Calculated properties

- monoclinic hafnium dioxide (P2₁/c, no. 14), mercury on the hafnium site (Hg_Hf), net spin 1 μB at charge -3 and 0 μB at charge -4, in a metastable form at charge -4: DFT (r2SCAN) (remark: one charge is never the lowest (negative U); one vibration describes it poorly; the host also self-traps holes; such values missed their lab check) emission linewidth at 0 K for hole capture by the -4 charge state 0.43 eV